DFT results

| formula | symmetry | case | method | remark | result |
|---|---|---|---|---|---|
| inward diffusion of O at the Si-terminated IrSi(011) surface | - | axes b < a < c, the most weakly bound atom of an adsorbed layer of 10.2 O atoms/nm² (8 per cell), with the others left on the surface, from its most stable site on the surface to that up to 2.15 Å deep | rev-vdW-DF2 + harmonic transition-state theory | not checked against measurements; the layer reconstructs the surface, and other reconstructions may be lower; a whole plane shifted sideways, so it may depend on the slab's size; the highest saddle may be that of a move along the surface; the saddle leads to a state with a displaced host atom | base-10 logarithm of the rate constant in s⁻¹ at 200 °C -16.3; base-10 logarithm of the rate constant in s⁻¹ at 300 °C -11.1; base-10 logarithm of the rate constant in s⁻¹ at 400 °C -7.5 |
| [WO3(C2H4O2)(H2O)]2− in water | - | distorted octahedral, singlet, ligand bound by 2 alcohol O; ligand, in any protonation state: ethylene glycol | B3LYP-D4/C-PCM with no outer waters | - | shortest bond length from W to the ligand's alcohol O 2.066 Å; longest bond length from W to the ligand's alcohol O 2.081 Å; d_min(W=O) 1.775 Å; r_max(W=O) 1.800 Å; d(W–OH2) 2.715 Å |
| N on O's site in amorphous Ga-Zn oxide (Ga:Zn = 1:1) | - | at an O site originally bonded to Ga at 1.86 Å, Ga at 1.87 Å, Zn at 1.93 Å | HSE06 hybrid DFT | a learned potential made the glass; not checked against measurements, and a related check on crystals missed; the RPA puts such levels lower in energy; one site in one model | charge-state transition level (-1/+1) under the CBM 1.69 eV |
| bixbyite In2O3 | - | Ga_In–O_i, charge +1, spin 1/2, on the In site with 6 O at a mean 2.19 Å, about C1 symmetry, nucleus: In with 6 O at 2.09 to 2.23 Å, 3.17 Å from the atom with the most spin | DD-PBE0 on HSE06 geometries | the isotropic part lacks core polarization | isotropic part of the ¹¹⁵In hyperfine interaction -20.6 MHz; anisotropic ¹¹⁵In hyperfine interaction constant b (A∥ = a + 2b) 0.86 MHz |
| HfSiO4 | I41/amd | Ti on Hf's site, net spin 0 μB at charge 0 and 1 μB at charge -1 | HISS | such values missed their lab check | structural relaxation energy of the q = 0 state from the atomic positions of the q = -1 state 1.04 eV; mean number of phonons emitted (Huang–Rhys factor) on relaxing in charge state 0 from the charge -1 geometry 18; 1D effective phonon energy ħΩ, charge 0, 0/-1 CCD 51 meV; structural relaxation energy of the q = -1 state from the atomic positions of the q = 0 state 1.06 eV; mean number of phonons emitted (Huang–Rhys factor) on relaxing in charge state -1 from the charge 0 geometry 18; 1D effective phonon energy ħΩ, charge -1, 0/-1 CCD 50 meV |
| wurtzite AlN | P63mc | Li_Al–S_N, charge +2, spin 3/2, about C3v symmetry, nucleus: Al with 4 N at 1.87 to 1.89 Å, 1.89 Å from the atom with the most spin, mean of 6 alike | HSE06 hybrid DFT | the ground state is unsure; the isotropic part lacks core polarization | ²⁷Al isotropic hyperfine coupling constant -9.22 MHz; ²⁷Al dipolar hyperfine coupling b (A∥ = a_iso + 2b) 0.29 MHz |
| aqueous cleavage of the Ge-O bond of Ge(GeH3)3-OH (a cluster model of germanium) by F⁻ | - | plus 3 explicit H2O, etchant conc. 1 M, proceeding associatively | r²SCAN-D4/SMD//B3LYP-D4 | this method missed its lab check; in ωB97M-V/SMD it lies below a neighboring minimum, so is no barrier from that side | Gibbs energy of the Ge–O cleavage/H-transfer transition state TS2 at 25 °C relative to the reactants at infinite separation 66.3 kJ/mol |
| amorphous SiO2 surface at a coverage of 4.1 OH per nm² | - | V atom (in C3H7O2V; bonded to 2 O, and to 2 O of the surface) of the adsorbed product of the step O-H* + O-VO(OiPr)2* → (O)2VO(OiPr)* + iPrOH (earlier: VO(OiPr)3 binds at O-H and loses OiPr as iPrOH), surface coverage 0.69 nm⁻² | PBEsol ΔSCF on r²SCAN+rVV10 geometries | not checked against measurements; one small patch, and a learned potential made the glass; the surface is metastable, as it has a lower form; the product may have lower forms; less sure, as electrons probably drifted into a level that the hole pulls down; less sure for a transition metal in a compound | core-level V 2p3/2 binding-energy shift (relative to V bonded to 4 O in gaseous VO(OiPr)3) 1.14 eV |
| the aqueous conversion of [Zr(C3H4O3)(H2O)6]²⁺ (square antiprismatic, singlet, ligand bound by 1 alcohol O and 1 carboxyl O) to [Zr(C3H5O3)(OH)(H2O)5]²⁺ (dodecahedral, singlet, ligand bound by 1 alcohol OH and 1 carboxyl O, protonated at coordinated alcohol O) | - | balanced by liquid water; ligand, in any protonation state: L-lactate | r²SCAN-D4/SMD//B3LYP-D4 with no outer waters | not checked against measurements | standard-state Gibbs free energy change (25 °C) 10.0 kJ/mol |
| Ge diffusion along the Σ7 (21-30)[0001] symmetric tilt grain boundary in hcp Ru | - | - | RPBE | the same calculation in r2SCAN missed its lab check; may depend on the cell's width | activation energy difference relative to bulk diffusion, along the easiest direction -2.01 eV; lowest grain-boundary diffusion activation energy relative to bulk, including the segregation energy -3.15 eV |
| pristine Rh(111) | - | ordered monolayer of the sulfonic acid C6H6O3S (R-SO3H → RSO3* + ½ H2, R = phenyl), 4.6 molecules/nm², 2 per cell | optB88-vdW on rev-vdW-DF2 geometries | not checked against measurements | ΔE_rxn per molecule (vs uncoated surface + gas, negative if favourable) -1.67 eV |
| GaN(10-10), with one F on each top Ga and one H on each top N, after adsorbing 6.1 HF per nm² | - | 0.99 nm² cell | r²SCAN+rVV10 | a rebuilt layer, which a real surface needn't reach; from a provisional projection | mean H-N ICOHP for added hydrogen bonded to 1 N -9.40 eV; mean H-N bond order (ICOBI) for added H bonded to 1 N 0.84 |